Within GGA-PBE, Mg2CdZnS4 (I-42m) (+1.2% biaxial strain in the (001) plane) (remark: without LO-TO splitting) is found to have a highest zone-center phonon of 331 cm⁻¹.
K2PdCl4 (P4/mmm) (+1.5% biaxial strain in (001), no Poisson relaxation) was studied in PET-OMAD-S+D3(BJ) (machine-learned potential), where its energy relative to the unstrained cell equals 1.565 meV/atom and its mean in-plane stress, positive in tension equals 0.602 GPa.
Within WC, ilmenite-type MgSiO3 (remark: doubtful: it includes the strain energy of another functional's geometry) is found to have an energy relative to the Pbcn structure of 8.86 meV/atom.
B1 RbCl (under 1.5 GPa) was studied in PBE0, where its calculated smallest direct gap equals 7.252 eV. In experiments on RbCl (NaCl type, Fm-3m) at ambient pressure, the band gap is 8.2 eV.